TaCrN2 (P-6m2) by PBEsol → ρ_calc 11.51 g cm⁻³, mean nearest-neighbor separation 2.098 Å, lattice parameter along the a axis 2.835 Å, cell length c 5.408 Å, average Cr-site bond length (6 nearest neighbors) 2.072 Å
Li2BiNbO6 (R-3, no. 148) by PBEsol → electron effective mass m* 0.74 m_e
ZrSn3S8 (R-3m, no. 166), +1.5% biaxial strain in the (0001) plane, other dimensions held by PET-OMat-S+D3(BJ) (machine-learned potential) (remark: without LO-TO splitting) → highest phonon wavenumber at q = 0 (without LO–TO splitting) 315 cm-1
Co3Ni4Ge4 (P3m1, no. 156), +1% biaxial strain in the (11-20) plane by r2SCAN → D(E) averaged from about 0.4 eV below to about 0.4 eV above EF 0.820 states/eV per atom
LuSc2N3 (Immm, no. 71), +1.6% uniaxial strain along [001] by r2SCAN → lowest zone-center optical phonon frequency (negative if imaginary) 170.2 cm-1
Ti2Cr2AlN3 (P63mc, no. 186), -4.5% biaxial strain in the (0001) plane by PBE (remark: doubtful: a reported test of magnetic order or of stability may not show what is said of it) → spin polarization ratio near the Fermi energy 32.39 %, maximum atom-resolved spin moment 2.233 Bohr magnetons
β-tritin tetranitride, +1% biaxial strain in the (0001) plane by HSE06 → theoretical smallest direct gap 1.258 eV; vs lab value: unstrained Sn3N4 (γ, spinel, Fd-3m): band gap 1.55 eV
FeNiB (Fmmm, no. 69), -3% biaxial strain in the (010) plane by PBE → D(E) averaged from about 0.2 eV below to about 0.2 eV above EF 0.808 states/eV per atom, spin polarization ratio near the Fermi energy -10.91 %, maximum atom-resolved spin moment 1.693 Bohr magnetons, ΔE vs. the undeformed cell 24.11 meV atom⁻¹, ⟨σ∥⟩ (tension positive) -14.23 GPa
wurtzite CdTe (P63mc), started as Cmc21 by PBE → compression modulus 35 GPa; vs lab value: CdTe (zincblende, F-43m): bulk modulus 42.4 GPa
vanadium(IV) carbide (P63/mmc, no. 194), started as wurtzite by LDA → ΔEf -0.38 eV/atom; vs lab value: VC (NaCl-type, Fm-3m): formation enthalpy -100 kJ/mol
InGe (I-4m2, no. 119) by PBEsol → lowest zone-center optical phonon frequency (negative if imaginary) 22.97 cm-1
GeCSi2O8 (C2, no. 5) by r2SCAN → ΔEf -2.13 eV/atom